Simulation summary

PbPtO₄ in I4₁md (constrained to the SnPtO₄ lattice) was studied in PBEsol, where its lowest ω_opt(Γ) (< 0 if imaginary) equals -164.7 cm⁻¹.

RbMg₄P₂As in P4/mmm (+3.6% [100] uniaxial strain, lateral dimensions fixed) was studied in LDA, where its lowest ω_opt(Γ) (< 0 if imaginary) equals 23.62 cm⁻¹.

Within r2SCAN, PbSnSeS in Pmm2 ((100) in-plane biaxial strain of +2%) is found to have a lowest ω_opt(Γ) (< 0 if imaginary) of -126.7 cm⁻¹.

Sr₂SnSe₃ in P3̄m1 was studied in r2SCAN, where its lowest ω_opt(Γ) (< 0 if imaginary) equals 31.39 cm⁻¹.

chalcopyrite AgGaTe₂ (+2.4% shear deformation between [100] and [001]) was studied in PBEsol, where its lowest ω_opt(Γ) (< 0 if imaginary) equals 31.04 cm⁻¹.

CuH₂N in P4̄2₁m was studied in LDA (remark: doubtful: it relaxed to a cell whose proportions differ from the given one's by over 8%), where its lowest ω_opt(Γ) (< 0 if imaginary) equals -247.9 cm⁻¹.

VWCN in P3m1 was studied in PBEsol, where its lowest ω_opt(Γ) (< 0 if imaginary) equals 249.4 cm⁻¹.

Within PBEsol, SrAg2Au2 in I4/mmm is found to have a lowest ω_opt(Γ) (< 0 if imaginary) of 65.40 cm⁻¹, a ρab (phonon-limited, 300 K) of 16.80 μΩ·cm, an e-ph resistivity at room temperature (I ∥ c) of 8.389 μΩ·cm, an electron-phonon coupling constant λ of 0.299 and an electronic mean free path ℓ at room temperature of 14.40 nm.

ordered Sn₀.₅Ge₁.₅SiN₄ in R3̄m was studied in PET-OMat-S (machine-learned potential), where its lowest ω_opt(Γ) (< 0 if imaginary) equals 118.3 cm⁻¹, its lattice thermal conductivity at room temperature, averaged over x, y and z equals 21.26 W m⁻¹ K⁻¹, its phonon thermal conductivity perpendicular to the c-axis at room temperature equals 19.65 W m⁻¹ K⁻¹, its κL,c(300 K) equals 24.49 W m⁻¹ K⁻¹ and its average lattice thermal conductivity of the isotopically pure crystal at room temperature equals 22.39 W m⁻¹ K⁻¹.

Within PBEsol, infinite-layer SrCuO₂ ((001) in-plane biaxial strain of +1.6%) is found to have a lowest ω_opt(Γ) (< 0 if imaginary) of 142.8 cm⁻¹.

NiAs-type BaO in P63/mmc (+1% biaxial strain in the (10-10) plane) was studied in rigid-ion Morse (force field), where its lowest ω_opt(Γ) (< 0 if imaginary) equals 82.24 cm⁻¹.

Within rVV10, HgGaBr₄ in P1̄ (constrained to the HgGaCl₄ lattice) is found to have a lowest ω_opt(Γ) (< 0 if imaginary) of 25.23 cm⁻¹.